HSE06 ΔSCF on r2SCAN+rVV10 geometries predicts that a surface Ga atom (bonded to 3 As, and to N of the adsorbate; 0.6 Å below the adsorbate-free surface's top heavy atom) beside intact adsorbed N2H4 on clean In₀.₅Ga₀.₅As(110) surface (coverage 0.69 per nm²) (remark: its lab check passed, but had no case like this; the alloy is an ordered stand-in; its calibration, in a metal, may not carry over) has a Ga 2p3/2 core ionization energy (relative to the vacuum level of the surface with no adsorbate, calibrated using one experimental peak) of 1121.79 eV. HSE06 ΔSCF on r2SCAN+rVV10 geometries predicts that a surface Ga atom (bonded to 3 O, and to Cl of the adsorbate; 0.1 Å below the adsorbate-free surface's top heavy atom; one of 2 alike) beside reacted MoO2Cl2 (split into ClMoO2 (on Ga and O) and Cl (on Ga)) on clean (010) surface of β-Ga₂O₃ (coverage 0.73 per nm²) (remark: its lab check passed, but had no case like this; the surface is metastable, as it has a lower form; its calibration, in a metal, may not carry over; other products may be lower) has a Ga 2p3/2 core ionization energy (relative to the vacuum level of the surface with no adsorbate, calibrated using one experimental peak) of 1123.87 eV. HSE06 ΔSCF on r2SCAN+rVV10 geometries gives a surface Ga atom (bonded to 3 N, and to Cl of the adsorbate; 0.1 Å below the adsorbate-free surface's top heavy atom; one of 2 alike) beside intact adsorbed ZrCl4 on clean GaN(10-10) surface (coverage 1.01 per nm²) (remark: its lab check passed, but had no case like this; its calibration, in a metal, may not carry over) a Ga 2p3/2 core ionization energy (relative to the vacuum level of the surface with no adsorbate, calibrated using one experimental peak) of 1122.56 eV. HSE06 ΔSCF on r2SCAN+rVV10 geometries predicts that a Ga atom (bonded to 3 C, and to O of the surface) of intact adsorbed GaMe3 on OH/H-terminated AlN(10-10) (one OH on each top-layer Al, one H on each top-layer N) (coverage 1.08 per nm²) (remark: its lab check passed, but had no case like this; the surface is metastable, as it has a lower form; its calibration, in a metal, may not carry over) has a Ga 2p3/2 core ionization energy (relative to the vacuum level of the surface with no adsorbate, calibrated using one experimental peak) of 1121.02 eV.